Calculated properties

At the DD-PBE0 on HSE06 geometries level, Mg on Hf's site next to interstitial Li in monoclinic HfO2 in P21/c (charge 0, spin 1/2, about C1 symmetry, nucleus: Hf with 7 O at 2.08 to 2.25 Å, 2.25 Å from the atom with the most spin) (remark: this charge is never the stable one) shows a N↑ − N↓ in the atom's Voronoi cell of -0.011 electrons.

At the DD-PBE0 on HSE06 geometries level, a pair made of a Be dopant on an Al site and a Ti dopant on an Al site (Be_Al–Ti_Al) in 2H-AlN (charge +1, spin 1/2, about Cs symmetry, nucleus: Ti with 4 N at 1.91 Å, part of the defect, 5.0 Å from the atom with the most spin) shows a N↑ − N↓ in the atom's Voronoi cell of 0.004 electrons.